First-principles data

1. hexagonal La3NiPd4 (space group P-6): r²SCAN V/N 21.8 Å³/atom
2. monoclinic La2C2Cl (space group C2/c): r²SCAN V/N 21.1 Å³/atom
3. wurtzite-derived Mg2SbN3: r2SCAN+rVV10 V/N 13.4 Å³/atom
4. tetragonal NaVN2 (space group P4/nmm): r²SCAN V/N 12.6 Å³/atom
5. LiRh2B2 (space group I41/amd): r²SCAN V/N 10.9 Å³/atom
6. cubic TiAu2Cd (space group Fm-3m): r²SCAN V/N 17.6 Å³/atom
7. hexagonal ScBeC (space group P6_3/mmc): GGA-PBE V/N 10.2 Å³/atom
8. orthorhombic K3TaSe2S2 (space group Fmm2): r2SCAN+rVV10 V/N 30.1 Å³/atom
9. monoclinic CdTiGeO5 (space group Cc): r²SCAN V/N 12.0 Å³/atom
10. orthorhombic K4MgZnO4 (space group Pbam): r²SCAN V/N 16.7 Å³/atom
11. monoclinic BiPtNbO5 (space group Pm): r2SCAN+rVV10 V/N 14.6 Å³/atom
12. double perovskite Cs2BiInBr6 (space group Fm-3m): r2SCAN+rVV10 V/N 39.7 Å³/atom